First-principles data

Calculations on a bilayer of WSiGeN4 (N-Ge-N-W-N-Si-N from the bottom) on MoSi2N4 in AbBcBbA BaAcAaB stacking (stacking notation starts at the bottom, capitals mark anions, common in-plane lattice imposed on the layers) with HSE06 on r²SCAN+rVV10 geometries (remark: not checked against measurements) yield a valence band maximum relative to the vacuum above (at Γ) of -5.131 eV, a share of the valence band maximum on layer 1 from the bottom of 95 %, a share of the valence band maximum on layer 2 from the bottom of 5 %, a conduction band minimum relative to the vacuum above (at K) of -2.990 eV, a share of the conduction band minimum on layer 1 from the bottom of 100 % and a share of the conduction band minimum on layer 2 from the bottom of 0.00 %.

With PBEsol with spin-orbit coupling, we obtain for SnS-type SnGeTe₂ monolayer, GeTe side up and SnTe side down (relaxed from a polar initial structure) (remark: not checked against measurements) a valence band maximum relative to the vacuum above (at 0.78 of the way from Γ to X) of -4.233 eV and a conduction band minimum relative to the vacuum above (at 0.84 of the way from Γ to Y) of -3.638 eV.

Calculations on an antiparallel bilayer of H-WTe2 in AbA CbC stacking (stacking order: bottom → top, anions: uppercase) with HSE06 on r²SCAN+rVV10 geometries (remark: not checked against measurements) yield a valence band maximum relative to the vacuum above (at K) of -4.997 eV, a share of the valence band maximum on layer 1 from the bottom of 50 %, a share of the valence band maximum on layer 2 from the bottom of 50 %, a conduction band minimum relative to the vacuum above (at K) of -3.531 eV, a share of the conduction band minimum on layer 1 from the bottom of 50 % and a share of the conduction band minimum on layer 2 from the bottom of 50 %.

Calculations on a parallel bilayer of Sb2Te3 in AbCaB AbCaB stacking (stacking order: bottom → top, anions: uppercase) with rev-vdW-DF2 with spin-orbit coupling (remark: not checked against measurements) yield a valence band maximum relative to the vacuum above (at 0.09 of the way from Γ to M) of -4.905 eV, a share of the valence band maximum on layer 1 from the bottom of 50 %, a share of the valence band maximum on layer 2 from the bottom of 50 %, a conduction band minimum relative to the vacuum above (at Γ) of -4.697 eV, a share of the conduction band minimum on layer 1 from the bottom of 50 % and a share of the conduction band minimum on layer 2 from the bottom of 50 %.

Calculations on a bilayer of H-MoSTe (S-Mo-Te from the bottom) on H-MoSTe (Te-Mo-S from the bottom) in AbA BaB stacking (stacking order: bottom → top, anions: uppercase) with DFT-LDA (remark: not checked against measurements) yield a valence band maximum relative to the vacuum above of -3.841 eV and a conduction band minimum relative to the vacuum above of -3.636 eV.

With HSE06 on r²SCAN+rVV10 geometries, we obtain for an antiparallel bilayer of GaSe-type InS in AbbA BaaB stacking (sites lettered from the bottom, anions in capitals) (remark: not checked against measurements) a valence band maximum relative to the vacuum above (at 0.18 of the way from Γ to K) of -6.686 eV, a share of the valence band maximum on layer 1 from the bottom of 50 %, a share of the valence band maximum on layer 2 from the bottom of 50 %, a conduction band minimum relative to the vacuum above (at Γ) of -4.371 eV, a share of the conduction band minimum on layer 1 from the bottom of 50 % and a share of the conduction band minimum on layer 2 from the bottom of 50 %.

Calculations on a bilayer of GaSe-type Ga2SSe (S-Ga-Ga-Se from the bottom) on GaSe in AbbA BccB stacking (stacking notation starts at the bottom, capitals mark anions, common in-plane lattice imposed on the layers) with rev-vdW-DF2 (remark: not checked against measurements) yield a valence band maximum relative to the vacuum above of -5.598 eV and a conduction band minimum relative to the vacuum above of -4.207 eV.

Calculations on a parallel bilayer of GaSe-type AlSe on ZrS2 in AbC BccB stacking (sites lettered from the bottom, anions in capitals, strained to a common lattice) with r²SCAN+rVV10 (remark: not checked against measurements) yield a valence band maximum relative to the vacuum above (at 0.28 of the way from Γ to K) of -6.057 eV, a share of the valence band maximum on layer 1 from the bottom of 8 %, a share of the valence band maximum on layer 2 from the bottom of 92 %, a conduction band minimum relative to the vacuum above (at M) of -5.175 eV, a share of the conduction band minimum on layer 1 from the bottom of 100 % and a share of the conduction band minimum on layer 2 from the bottom of 0.00 %.